1. Sc8C2N2SeS3 (space group C2/m): DFT-PBEsol formation energy from the elements -1.70 eV atom⁻¹
2. BiRhSr(100) surface (space group P21/m), d_slab = 10.9 Å: WC DOS near E_F (about ±0.2 eV) 0.470 states/eV per atom